DFT results

gas-phase reaction Al2(CH3CH(CH2)CH3)6 → 2 Al(CH3CH(CH2)CH3)3
functional: r²SCAN-D4//PBE0-D3(BJ)
remark: not checked against measurements
dissociation enthalpy ΔH_diss at 298 K: 77.6 kJ/mol

the reaction BHF2* → BF2* + H* on Mo(111)
functional: rev-vdW-DF2
remark: not checked against measurements
surface reaction energy ΔE, each adsorbate in its own cell: -0.09 eV

pristine RuAl(110), surface Ru atom (bonded to 6 Al and 4 Ru, and to O of the adsorbate; level with the adsorbate-free surface's top heavy atom) beside intact adsorbed Si(OEt)4, coverage 1.00 per nm²
functional: PBEsol ΔSCF on r²SCAN+rVV10 geometries
remark: its lab check passed, but had no case like this; its calibration, in a metal, may not carry over; at best metastable, as a reacted form is lower
Ru 3d5/2 binding energy (referenced to the Fermi level, calibrated to one measured line): 278.74 eV

on-surface decomposition Ni(CH3NC(CH3)NCH2)* → Ni* + CH3NC(CH3)NCH2* over Ni/Si-terminated NiSi(111)
functional: RPBE//rev-vdW-DF2
remark: the saddle has no imaginary mode on a rigid slab
activation energy from the adsorbed reactant: 1.14 eV